With LAK on r²SCAN geometries, we obtain for an H atom (neighbours In at 1.72 Å (which has 4 O), Zn at 2.15 Å (4 O); nearest O at 2.29 and 2.68 Å) at an O vacancy holding one H (charge -1; as H on metal; the missing O was bonded to 3 In; nearest metals In at 1.6 Å, In at 1.9 Å, In at 2.1 Å, Zn at 3.0 Å and Zn at 3.3 Å) in amorphous InGaZnO4 of low density (4.75 g/cm³) (remark: such values missed their lab check, which had only other elements; a learned potential made the glass; it may ionize in a larger cell; metals trap two of the electrons, and in HSE06 such forms are almost never as stable as charge +1) a quadrupole coupling C_Q of ²H of 0.075 MHz and a field-gradient asymmetry η of 0.03.